[PBE0-D3(BJ)//ωB97X-D3(BJ)] gas-phase dissociation nHexNH2 → CH3CH2CH2CH2CH2CHNH2 + H, parent molecule: hexylamine (remark: not checked against measurements): bond dissociation energy (BDE) at 0 K = 3.70 eV
[transition-state theory on r2SCAN+rVV10] Si4O5N2 glass, reaction Si-N + HF → Si-F + H-N of one molecule with one Si-N bond, at one 1.62 Å bond picked for a low transition state, with the attacked Si bonded to 3 N and 1 O, and the leaving N to 2 Si at an angle of 142° to the bond (remark: not checked against measurements; a learned potential made the glass; may be several orders of magnitude too high; the highest of 3 saddles; rough, as the saddle's unstable mode wasn't resolved; the attacked bond doesn't fully break; a higher saddle may lie on the way; no tunnelling or back reaction): log10(k/s⁻¹) at 25 °C, with the molecule already next to the bond = 8.3, lg r at 25 °C (reaction frequency r per bond in s⁻¹, gas uptake equilibrated at 1 bar) = 8.3
[rev-vdW-DF2] SiO2(101) (α-cristobalite, 4.9 NH2/nm²), band of the antisymmetric C-H stretch of CH3 bonded to N (the lower in wavenumber of 2 such; 3 modes per cell) at the reacting site after the step N-H* + Hf(NEtMe)4 → N-Hf(NEtMe)3* + HNEtMe, 1.6 nm² cell (remark: not checked against measurements; one of several forms of this termination; the product may have lower forms): integrated IR absorption intensity per cell, polarised along the surface normal = 20 km/mol
[r2SCAN meta-GGA] HfO2 (P21/c), baddeleyite structure, axes a < b < c, β = 100°, in compression along [100], other stresses relaxed (remark: on a k-mesh that may miss the band edges): calculated Eg under 10% compression = 4.10 eV, calculated Eg under 12% compression = 3.89 eV, calculated Eg under 14% compression = 3.69 eV
[RPBE + defect scattering theory] elemental ruthenium (P63/mmc, #194), C_i: average residual resistivity per at.% over crystal directions, dilute limit = 3.32 μΩ cm per at.%
[r2SCAN meta-GGA] TiSi (Pnma), free-standing 0.56 nm diameter [010] nanowire, 6 atoms per repeat, as Ti3Si3 (remark: not checked against measurements; magnetic here, unlike the bulk, perhaps spuriously): E − E_bulk per atom at 0 K = 1.505 eV atom⁻¹, (E − E_bulk)/A at 0 K (A the nominal surface area) = 2.27 J/m2
[rev-vdW-DF2] Al(CH3)2Cl on Cu(111) (remark: this method missed its lab check on binding energies): Gibbs free energy change on adsorption (harmonic) at 200 °C and 10 Pa = 0.27 eV, Gibbs free energy change on adsorption (harmonic) at 300 °C and 10 Pa = 0.52 eV, Gibbs free energy change on adsorption (harmonic) at 400 °C and 10 Pa = 0.78 eV
[DFT (PBEsol)] MgIr3Si7 (R-3c, #167), r2SCAN structure: mean Fermi velocity vF = 4.19 ×10⁵ m/s